Calculated properties

Within PBEsol (partly with r2SCAN force constants) + T-matrix and Boltzmann transport, Al-site Cu in cubic aluminium antimonide (space group F4̄3m) (charge -2, no free-carrier scattering, 1e20 defects/cm³) (remark: the same calculation in r2SCAN missed its lab check on dopants that give free carriers) is found to have a phonon thermal conductivity at 300 K with the defect's mass mismatch but unchanged force constants of 36.1 W/(m·K). Within DD-r2SCAN + one-dimensional multiphonon theory with HSE06 coupling, an O interstitial in low quartz (silicon(IV) oxide) (net spin 1 μB at charge -1 and 0 μB at charge -2, in a metastable form at charge -1) (remark: the repulsion is overstated; depends on where the coupling is taken; such values missed their lab check badly, and real capture can be far faster) is found to have a direct nonradiative multiphonon electron capture cross section at T = 300 K, initial charge state -1 of 3.4e-24 cm². Within DFT (r2SCAN), the F-vacancy pair (F_{O}–V_{O}) in monoclinic ordered Hf₀.₅Zr₀.₅O₂ (space group Pc) (an ordered alloy, in its lowest form at each charge) (remark: the supercell may bias an open shell's anisotropy; not checked against measurements) is found to have a rate of change of formation energy with (001) in-plane biaxial tensile strain at charge 0 of -7 meV/% and a formation energy change per unit tensile strain under [100] uniaxial stress, defect charge 0 of 14 meV/%. Within PBEsol on HSE06 geometries, Na on Ga's site in wurtzite GaN (space group P63mc) (charge -1, spin 1/2, about Cs symmetry, nucleus: Ga with 4 N at 1.87 to 1.98 Å, 3.96 Å from the atom with the most spin, mean of 2 alike) is found to have a ⁶⁹Ga quadrupolar coupling constant C_Q of -19.0 MHz and an atomic spin population (Voronoi partitioning) of 0.000 electrons. Within HSE06 on r2SCAN+rVV10 geometries, Ba-substituted polar orthorhombic HfO₂ with Ba on 3.12% of cation sites and 1.56% of the O sites vacant to compensate it (stress-free, one quasi-random Hf31BaO63 cell, lowest unconstrained path found for polarization reversal in 32 formula units) (remark: not checked against measurements) is found to have a polarization switching barrier of 64.6 meV per formula unit. acac detachment on Al/Rh-terminated RhAl(110) (Al(CH₃CH(CH₂)CH₃)(acac) → Al(CH₃CH(CH₂)CH₃) + acac, all species adsorbed) (acac: acetylacetonate) was studied in RPBE//rev-vdW-DF2 (remark: no saddle was found on the path), where its peak energy of the proposed reaction pathway with respect to the adsorbed reactant equals 1.27 eV. Within DFT (r2SCAN), an O atom (of a hydroxyl; neighbours In at 2.11 Å (which has 6 O), In at 2.14 Å (6 O); H at 0.983 Å; 0.98 Å from the defect) at interstitial H (charge -1; as a hydroxyl; nearest metals In at 2.6 Å, Ga at 2.7 Å, In at 2.7 Å, In at 3.1 Å and Zn at 3.2 Å) in a-In–Ga–Zn–O with cation ratio In:Ga:Zn = 10:1:1 (remark: not checked against measurements; a learned potential made the glass; metals trap two of the electrons, and in HSE06 such forms are almost never as stable as charge +1; includes a lasting rearrangement of the glass; without the cell's charged background, about 0.2 eV higher per unit of positive charge; with the core hole its sign may differ) is found to have an O 1s binding energy shift without final-state effects, relative to the O average in the defect-free film of 1.03 eV and an initial-state ΔBE(O 1s) vs. the same atom without the defect of 1.26 eV. A H interstitial in beta-trisilicon tetranitride (space group P6₃/m) (charge -1, no free-carrier scattering, 1e20 defects/cm³, averaged over directions) was studied in r2SCAN + T-matrix and Boltzmann transport (remark: this method missed its lab check on dopants that give free carriers; the defect's scattering is probably a little low; this method makes the pure crystal's conductivity far too high), where its phonon thermal conductivity at 300 K including only the defect's force-constant perturbation and not its mass equals 142 W/(m·K). Within HSE06 on r2SCAN+rVV10 geometries, a free-standing (0001) film of 5 cation layers cut from layered hexagonal (P63/mmc) ZnO (indexed on a 3.4 × 3.4 × 4.4 Å cell, bare) (remark: this method missed its lab check; the k-mesh can miss a band edge) is found to have a mean bulk-based ionization potential (IP) of the top and bottom surfaces of 6.36 eV. the gas-phase dissociative ionization e⁻ + IrCp(N2) → Ir(N2) + Cp⁺ + 2 e⁻ was studied in r2SCAN-D4//ωB97X-D3(BJ) (remark: not checked against measurements), where its thermodynamic threshold energy at 0 K equals 11.77 eV. the self-trapped-hole peroxide state (q = +2) in a-In-Ga-Zn-O with In:Ga:Zn = 4:2:3 (on atoms within a few Å of an O site at the top of the valence band, originally bonded to In at 2.10 Å, In at 2.11 Å, In at 2.17 Å, Zn at 2.34 Å) was studied in DD-PBE0 (remark: a learned potential made the glass; not checked against measurements, and a related check on crystals missed; a single hole may be bound too weakly; one site in one model), where its U_eff equals -0.47 eV. As-site H in zinc-blende gallium monoarsenide (charge -2, H relaxed off the site, like an interstitial beside a vacancy, no free-carrier scattering) was studied in HSE06 (partly with r2SCAN force constants) + T-matrix and Boltzmann transport (remark: the same calculation in r2SCAN missed its lab check on dopants that give free carriers; the defect's scattering is probably a little low; may not be converged in the phonon mesh; from a small supercell, whose images affect the defect strongly; rough, as an atom is too loosely held to be harmonic), where its defect concentration for a 10% reduction in lattice thermal conductivity at 300 K equals 1.3e+18 cm^-3 and its defect concentration for a 50% reduction in lattice thermal conductivity at 300 K equals 2e+19 cm^-3. A Mo atom (in C8H25MoN4; bonded to 4 N, and to Ru of the surface) of reacted Mo(NMe2)4 (turned into C8H25MoN4 (with H from the slab, on Ru)) on Ru(0001), with a full layer of H in fcc hollows (coverage 0.99 per nm²) was studied in PBEsol ΔSCF on r2SCAN+rVV10 geometries (remark: not checked against measurements; other products may be lower; less sure for a transition metal in a compound), where its core-level Mo 3d5/2 binding-energy shift (relative to Mo bonded to 4 N in gaseous Mo(NMe2)4, after adding the adsorbate-free surface's work function) equals 0.93 eV. subsurface interstitial O under the Si-terminated NiSi2(111) surface (the most weakly bound atom of an adsorbed layer of 5.9 O atoms/nm² (3 per cell), with the others left on the surface, most stable site up to 2.58 Å deep) was studied in BEEF-vdW on rescaled rev-vdW-DF2 geometries (remark: the same calculation in rev-vdW-DF2 missed its lab check on pure metals; the layer reconstructs the surface, and other reconstructions may be lower; a whole plane shifted sideways, so it may depend on the slab's size; reference state: metastable, as a structure with a displaced host atom lies lower), where its energy with respect to surface-adsorbed O equals 0.96 eV. the reaction of the F⁻ anion with the silicon nitride model compound Si(NH₂)F₂-N(SiH₃)₂ to break the Si–N bond under aqueous conditions (3 further explicit waters, etchant at 1 mol/L, associative path) was studied in DLPNO-CCSD(T)/CBS//B3LYP-D4 plus ωB97M-V/SMD solvation (remark: this method missed its lab check), where its G(reactant complex) − G(separated reactants) at 25 °C equals 29.9 kJ mol⁻¹, its Gibbs free energy of the first transition state (Si-F bond formation) relative to the separated reactants at 25 °C equals 48.9 kJ mol⁻¹, its ΔG(INT1, adduct) at 25 °C relative to separated reactants equals -8.9 kJ mol⁻¹, its TS2 free energy at 25 °C referenced to infinitely separated reactants (Si-O bond forming, 2 H transfers) equals 55.4 kJ mol⁻¹, its ΔG of the second intermediate vs. separated reactants (adduct, 25 °C) equals -32.5 kJ mol⁻¹ and its G(INT3, adduct) − G(separated reactants) at 25 °C equals 34.4 kJ mol⁻¹. aqueous Si-N bond scission in Si(NHSiH₃)(NH₂)₂-NHSiH₃ (a cluster representing silicon nitride) by HF in the presence of H₃O⁺ (3 further explicit waters, etchant at 1 mol/L, its parts already together, associative path) was studied in ωB97M-V/SMD//B3LYP-D4 (remark: this method missed its lab check), where its Gibbs energy ΔG of the 2-fold H-transfer transition state TS4 referenced to the separate reactants at 25 °C equals -53.6 kJ mol⁻¹, its Gibbs free energy of the fourth intermediate (adduct) relative to the separated reactants at 25 °C equals -130.2 kJ mol⁻¹, its relative Gibbs energy of transition state 5 (Si–N scission, 25 °C, separated reactants = 0) equals -93.2 kJ mol⁻¹ and its Gibbs free energy of the product complex relative to the separated reactants at 25 °C equals -133.9 kJ mol⁻¹.